Simulation summary

| Crystal | Theory | Separation work [J/m^2] | Minimum atom–atom distance between film and substrate [Å] | Interface dipole potential step ΔV [eV] |
|---|---|---|---|---|
| CuAlSe2(110) (I-42d)/Ba3V2O8(01-12) (R-3m) interface | r²SCAN+rVV10 | 1.08 | 1.78 | 2.41 |